We ran HSE06+BSE on MgLu2GeO6 (space group R3) (+1.2% biaxial strain in the (0001) plane) and found that its refractive index at 589 nm with excitons is 2.054. We ran rVV10 on CdGe$_{2}$Cl$_{6}$ (space group No. 12) and found that its lowest optical phonon at the zone centre (negative if imaginary) is -28.05 cm⁻¹.